{"compound": "α2-Ti3Al", "system": "Rh replacing Al, 1/6 substitution", "method": "DFT (r2SCAN)", "cell parameter a [Å]": 5.716, "c lattice constant [Å]": 4.648, "average distance from the dopant site to its 12 nearest neighbors [Å]": 2.844, "relative change in volume per atom [%]": -0.746}
{"compound": "CdZn3S2Se2", "space_group": "Cm", "system": "(010) surface, 7.9 Å film", "method": "SOGGA", "remark": "doubtful: it includes the strain energy of another functional's geometry", "specific surface energy [J m-2]": 0.4}
{"compound": "orthorhombic Cs4CuAgNb2S8", "space_group": "F222", "method": "DFT (r2SCAN)", "hole eff. mass (directional harmonic avg.) [m_e]": 2.670, "excess enthalpy over a mechanical mixture of Fddd Cs2AgNbS4 and Fddd Cs2CuNbS4 [meV/atom]": 6.268}
{"compound": "Cr3N2", "system": "(0001)-oriented film, slab thickness of about 7 Å", "method": "hybrid DFT (HSE06)", "calculated energy band gap [eV]": 0.0}